Calculations on Sr2PbO3 in C2 with r2SCAN meta-GGA yield a magnetic moment of 0.00 μB per atom.

With r2SCAN meta-GGA, we obtain for trigonal SrCe<sub>2</sub>N<sub>3</sub> (strontium cerium nitride) in P-3m1 (remark: the magnetic order is undecided) a magnetic moment of 0.16 μB per atom.

Calculations on CaF2 in Pnma with HSE06 hybrid DFT yield a magnetic moment of 0.00 μB per atom.

With r2SCAN meta-GGA, we obtain for tetragonal Sr<sub>3</sub>Hg<sub>2</sub> intermetallic in P4/mbm a magnetic moment of 0.00 μB per atom.

Calculations on monoclinic AlLiSbN<sub>3</sub> in P2<sub>1</sub> with r2SCAN+rVV10 yield a magnetic moment of 0.00 μB per atom.

With r2SCAN meta-GGA, we obtain for rhombohedral Ti<sub>3</sub>Mg<sub>2</sub>CN<sub>4</sub> in R-3m a magnetic moment of 0.00 μB per atom.

With r2SCAN+rVV10, we obtain for TlOH in P21 a magnetic moment of 0.00 μB per atom.

Calculations on rhombohedral Zr<sub>3</sub>B<sub>2</sub>C<sub>2</sub> in R-3m with r2SCAN meta-GGA yield a magnetic moment of 0.00 μB per atom.

Calculations on rhombohedral CaLi<sub>2</sub>TeI<sub>2</sub> in R3m with r2SCAN+rVV10 yield a magnetic moment of 0.00 μB per atom.

Calculations on orthorhombic Zn<sub>2</sub>F<sub>5</sub> (zinc fluoride) in Immm with r2SCAN+rVV10 (remark: the magnetic order is undecided) yield a magnetic moment of 0.08 μB per atom.

Calculations on rhombohedral ordered Ba<sub>0.5</sub>Sr<sub>0.5</sub>TiO<sub>3</sub> in R3m with r2SCAN+rVV10 yield a magnetic moment of 0.00 μB per atom.

Calculations on orthorhombic Sr<sub>3</sub>GeNb<sub>2</sub>O<sub>10</sub> in Cmcm with r2SCAN meta-GGA yield a magnetic moment of 0.00 μB per atom.

With r2SCAN+rVV10, we obtain for tetragonal CdLi<sub>2</sub>GeTe<sub>4</sub> in I-42m a magnetic moment of 0.00 μB per atom.

Calculations on orthorhombic PdGeS<sub>3</sub> in Pmma with HSE06 hybrid DFT yield a magnetic moment of 0.00 μB per atom.

With r2SCAN+U, we obtain for monoclinic cobalt(III) fluoride in C2/c a magnetic moment of 0.00 μB per atom.

With r2SCAN+rVV10, we obtain for orthorhombic MgLa<sub>2</sub>Si<sub>2</sub>I<sub>2</sub> in Immm a magnetic moment of 0.00 μB per atom.

Calculations on Ba2Cu2Hg in R-3m with r2SCAN meta-GGA yield a magnetic moment of 0.08 μB per atom.

Calculations on CsScHf2O6 in Imm2 with r2SCAN meta-GGA yield a magnetic moment of 0.00 μB per atom.

With r2SCAN meta-GGA, we obtain for rhombohedral KPt<sub>3</sub>Pb<sub>4</sub> intermetallic in R-3m a magnetic moment of 0.00 μB per atom.

With HSE06+D3, we obtain for orthorhombic Na<sub>9</sub>H<sub>4</sub>F<sub>5</sub> in Immm a magnetic moment of 0.00 μB per atom.

With r2SCAN+rVV10, we obtain for tetragonal MnAl<sub>2</sub>Te<sub>4</sub> (manganese aluminum telluride) in I-4 a magnetic moment of 0.00 μB per atom.

Calculations on GeNbS4 in Amm2 with r2SCAN meta-GGA yield a magnetic moment of 0.00 μB per atom.

With r2SCAN meta-GGA, we obtain for tetragonal ordered Hg<sub>0.25</sub>Cd<sub>0.75</sub>Te in I-42m a magnetic moment of 0.00 μB per atom.

Calculations on orthorhombic Cs<sub>2</sub>NaGaAs<sub>2</sub> (cesium sodium gallium arsenide) in Ibam with vdW-DF3-opt2 yield a magnetic moment of 0.00 μB per atom.

Calculations on orthorhombic MgGaAl intermetallic in Pnma with DFT (PBE) yield a magnetic moment of 0.00 μB per atom.

Calculations on trigonal InRhTe<sub>2</sub> (indium rhodium telluride) in P-3m1 with r2SCAN+rVV10 yield a magnetic moment of 0.00 μB per atom.

Calculations on monoclinic KLuHfSe<sub>4</sub> (potassium lutetium hafnium selenide) in P2/m with r2SCAN meta-GGA yield a magnetic moment of 0.00 μB per atom.

With r2SCAN meta-GGA, we obtain for monoclinic Li<sub>10</sub>Zr<sub>6</sub>S<sub>17</sub> (lithium zirconium sulfide) in C2/m a magnetic moment of 0.00 μB per atom.

Calculations on orthorhombic thallium(I) perrhenate in Pnma with r2SCAN+rVV10 yield a magnetic moment of 0.00 μB per atom.

Calculations on trigonal CeCa<sub>2</sub>O<sub>2</sub>F<sub>4</sub> in P-3m1 with r2SCAN+rVV10 yield a magnetic moment of 0.00 μB per atom.

Calculations on cubic palladium monohydride in Pm-3m with r2SCAN meta-GGA yield a magnetic moment of 0.00 μB per atom.

Calculations on BaC4O4 in C2/m with r2SCAN+rVV10 yield a magnetic moment of 0.00 μB per atom.